Crystal  Symmetry  System  Functional  Remark  Result
dissociative attachment of a free electron to ZrOI (gas phase, products ZrI⁻ and O)  -  -  PBE0-D3(BJ)//ωB97X-D3(BJ)  not checked against measurements  thermochemical threshold energy at 0 K 6.58 eV
the gas-phase dissociation Mg(O2CH)⁻ → Mg + O2CH⁻  -  -  ωB97M-V//ωB97X-D3(BJ)  not checked against measurements  dissociation energy at 0 K 1.13 eV
O vacancy near the interface of an amorphous SiO2 layer on a MoS2 monolayer  -  1.8 Å from interface 1 in a-SiO2, coordinated by 2 Si  TASK  one site in one model; a metastable level in HSE06; includes a wider rearrangement of the stack; not converged with the cell's size; the same calculation in HSE06 missed its lab check  transition level above valence band of monolayer MoS2 (+2/+1) 0.14 eV
gas-phase dissociation AlMe(NEt2) → AlMe + NEt2  -  -  B2GP-PLYP-D3(BJ)//ωB97X-D3(BJ)  not checked against measurements  bond dissociation energy at 0 K 2.40 eV
Si2N2O  Cmc2_1, No. 36  F-H pair (F_O–H_i), charge -1, spin 1/2, about Cs symmetry, nucleus: F with 2 Si at 1.90 to 1.94 Å, part of the defect, 1.9 Å from the atom with the most spin  r²SCAN on HSE06 geometries  this charge is never the stable one; in a test radical the isotropic part was over 25% off the all-electron value  isotropic ¹⁹F hyperfine coupling a 307 MHz; axial ¹⁹F hyperfine coupling b (A∥ = a + 2b) 133 MHz
the gas-phase reaction MoO2Br2 + Si(OH)(OSiH3)3 → MoO2(OSi(OSiH3)3)Br + HBr  -  second reactant: a molecular model of a lone silanol; surface modeled: silica  ωB97M-V//ωB97X-D3(BJ)  not checked against measurements  reaction enthalpy at 298 K 0.8 kJ/mol; Gibbs energy of reaction at 100 °C and 1 bar 21.9 kJ/mol; Gibbs energy of reaction at 200 °C and 1 bar 27.9 kJ/mol; Gibbs energy of reaction at 300 °C and 1 bar 33.7 kJ/mol; Gibbs energy of reaction at 400 °C and 1 bar 39.6 kJ/mol
gas-phase reaction Ge2H6 → GeH(GeH3) + H2  -  -  ωB97M-V//PBE0-D3(BJ) in PySCF  not checked against measurements  reaction enthalpy at 298 K 165.1 kJ/mol
gas-phase electron-impact dissociative ionization e + HfF4(CO) → HfF3(CO)⁺ + F + 2e  -  -  r²SCAN-D4//ωB97X-D3(BJ)  not checked against measurements  thermochemical threshold energy at 0 K 13.79 eV
ordered Hf0.5Zr0.5O2  Cmmm, No. 65  F replacing O, site 4g, first coordination shell of 1 Hf and 2 Zr, d_avg = 2.10 Å  DD-RSH-CAM  a lower state may be missing; a further charge may be stable; this method missed its lab check  highest stable charge 1 e
gas-phase reaction SbH2(vinyl) → SbH + C2H4  -  -  r²SCAN-D4//PBE0-D3(BJ)  not checked against measurements  reaction enthalpy at 298 K 65.2 kJ/mol
the reaction C6H6* + O* → cyclo[CCHCHCHCHCH]* + OH* on Ir(111)  -  -  rev-vdW-DF2  this method missed its lab check  activation barrier from the separately adsorbed reactants 1.83 eV
free pair of neutral helium and beryllium atoms  -  screened-to-unscreened ratio of the internuclear potential, for the lowest state found  scalar-relativistic r²SCAN  not checked against measurements  screening function (0.05 Å apart) 0.782; screening function (0.07 Å apart) 0.713; screening function (0.1 Å apart) 0.629; screening function (0.125 Å apart) 0.573; screening function (0.15 Å apart) 0.526; screening function (0.2 Å apart) 0.452